First-principles data

polar orthorhombic (Pca21) HfO2 with Er on 6.25% of the cation sites and compensating vacancies on 1.56% of the O sites, (111) film at 0% biaxial strain, one quasi-random Hf30Er2O63 cell, uniform polarization reversal with oxygen crossing the cation planes, through Pbcm by r2SCAN+rVV10 (remark: 4f levels left out) => V/N_cation at the transition state 32.91 Å^3, calculated energy gap (at the transition state) 3.80 eV
In-Zn-O in the amorphous phase (In:Zn at. ratio 5:1), O atom (neighbours In at 2.08 Å (which has 6 O), In at 2.10 Å (5 O), In at 2.14 Å (6 O); 2.75 Å from the defect) at interstitial H (charge -1; as H on metal; nearest metals In at 1.9 Å, In at 2.0 Å, Zn at 2.7 Å, In at 3.2 Å and In at 3.4 Å) by LAK ΔSCF on r2SCAN geometries (remark: not checked against measurements; a learned potential made the glass; usually not the lowest form at this charge; without the cell's charged background, about 0.2 eV higher per unit of positive charge) => O 1s core-level shift (CLS) from the mean O binding energy in the pristine film -0.47 eV
In-Ga-O in the amorphous phase (In:Ga at. ratio 1:5), O atom (bonded to 1 In and 2 Ga; 2.78 Å from the defect) at an O vacancy (charge 0; the missing O was bonded to 3 Ga; nearest metals Ga at 1.9 Å, Ga at 2.2 Å, Ga at 2.4 Å, Ga at 2.6 Å and Ga at 3.9 Å) by r2SCAN (remark: such values missed their lab check; a learned potential made the glass) => electric quadrupole coupling constant C_Q of the O-17 nucleus 4.67 MHz, asymmetry parameter η of the electric field gradient tensor 0.44
gaseous HfMeF2, name: difluoro(methyl)hafnium by binary-encounter-Bethe (BEB) theory on G0W0 levels//ωB97X-D3(BJ) (remark: not checked against measurements) => σ_ion (total, electron impact, 8 eV) 0.0601 Å², σ_ion (total, electron impact, 10 eV) 0.367 Å², σ_ion (total, electron impact, 12 eV) 0.801 Å², σ_ion (total, electron impact, 15 eV) 1.57 Å², σ_ion (total, electron impact, 20 eV) 3.72 Å², σ_ion (total, electron impact, 30 eV) 6.70 Å²
distorted cubic TaN(100) without adsorbates, Ga atom (bonded to 3 C, and to N of the surface) of intact adsorbed GaMe3, 0.65 nm⁻² coverage by r2SCAN ΔSCF on r2SCAN+rVV10 geometries (remark: its lab check passed, but had no case like this; the thin slab distorts; the surface is metastable, as it has a lower form; the slab is probably too thin, so it may be 0.4 eV off; its calibration, in a metal, may not carry over) => Ga 2p3/2 binding energy (referenced to the Fermi level, calibrated to one measured line) 1117.71 eV
gaseous SeO2Cl2, name: dichlorodioxoselenium by binary-encounter-Bethe (BEB) theory on G0W0 levels//ωB97X-D3(BJ) (remark: not checked against measurements) => E(σ_max) for electron-impact ionization 81 eV
wurtzite-phase Al0.67Sc0.33N(0001) layer between two molybdenum (110) contacts held at the same potential, 8 cation planes thick, ordered alloy with zigzag chains of the rarer cation, bcc Mo strained to fit the film, abrupt single-domain model, with Nb in place of the metal of the electrode's first plane at its top interface, polarized away from the top interface by LDA on r2SCAN+rVV10 geometries (remark: not checked against measurements) => shift in the top-interface electron SBH from the unmodified interface's -0.32 eV
In-Zn-O in the amorphous phase (In:Zn at. ratio 1:3), Zn atom (bonded to 4 O; 2.37 Å from the defect) (the higher in coupling of 2 such) at interstitial H (charge -1; as H on metal; nearest metals Zn at 1.6 Å, Zn at 2.4 Å, Zn at 2.4 Å, Zn at 2.7 Å and Zn at 3.2 Å) by LAK on r2SCAN geometries (remark: such values missed their lab check; a learned potential made the glass; usually not the lowest form at this charge; includes a lasting rearrangement of the glass; the sign means little, as η is near 1) => ⁶⁷Zn NMR quadrupolar coupling parameter C_Q 24.1 MHz